Computed values

| Compound | Space group | System | Functional | Remark | Isotropic hyperfine coupling constant of ¹⁷⁷Hf [MHz] | ¹⁷⁷Hf anisotropic hyperfine parameter b (A∥ = a + 2b) [MHz] |
|---|---|---|---|---|---|---|
| m-HfO2 | - | O_i center, charge -1, spin 1/2, about C1 symmetry, nucleus: Hf with 8 O at 2.06 to 2.31 Å, 2.1 Å from the atom with the most spin | DD-PBE0 on HSE06 geometries | this charge is never the stable one; the isotropic part lacks core polarization | -25.9 | -0.58 |
| HfZrO4 | Pc | F on O's site next to interstitial H, polar orthorhombic phase, Hf and Zr in alternate (001) planes, charge +1, spin 1/2, on the O site with 1 Hf and 2 Zr at a mean 2.11 Å, about C1 symmetry, nucleus: Hf with 7 O at 2.05 to 2.24 Å, 3.4 Å from the atom with the most spin | HSE06 | hardly checked against measurements for such a metal; this charge is never the stable one; the isotropic part lacks core polarization | 26.5 | -0.83 |